Formula  Case  Method  Remark  Migration barrier (in all three dimensions) [eV]
ZnTe  V migration by the interstitial mechanism, zinc-blende, charge 0, unpaired electrons: 3  RPA+ on r²SCAN's orbitals  The search reached its limit of time before it had tried every likely hop, so a lower path is likelier than usual; In r2SCAN, at the highest saddle, a mostly filled level lies 0.31 eV above the host's conduction edge, so with that method's gap the defect may not hold this charge there; If the spin changes on the way, to 5 unpaired electrons, the barrier in r2SCAN could be as low as 0.73 eV; If the spin changes on the way, to 5 unpaired electrons, the barrier in HSE06 could be as low as 0.82 eV; r2SCAN's gap at that k-point is only 0.41 eV in one structure, and the RPA is unsure at small gaps; this method missed its lab check  0.90
indium phosphide  diffusion of interstitial Mg, zinc-blende, charge state +2  RPA+ on HSE06's orbitals  -  1.00